Compound & Space group & Functional & Total magnetic moment per atom [Bohr magnetons per atom] \\
\hline
InMoO$_{12}$P$_{3}$ & R$\bar{3}$, rhombohedral & DFT (r2SCAN) & 0.00 \\
GaNiTa & F$\bar{4}$3m, cubic & DFT (r2SCAN) & 0.00 \\
C$_{6}$NaSiSrZn & P3m1, trigonal & DFT (r2SCAN) & 0.00 \\
rhombohedral tin telluride & - & r²SCAN+rVV10 & 0.00 \\
Cd$_{2}$MgO$_{4}$Zn & Imma, orthorhombic & DFT (r2SCAN) & 0.00 \\
Co$_{3}$IrSi$_{8}$ & Pm$\bar{3}$m, cubic & DFT (r2SCAN) & 0.00 \\
AgGe$_{4}$Lu$_{7}$O$_{20}$ & C2/c, monoclinic & DFT (r2SCAN) & 0.00 \\
AlOsRe$_{4}$V$_{3}$W & I4/mmm, tetragonal & DFT (r2SCAN) & 0.00 \\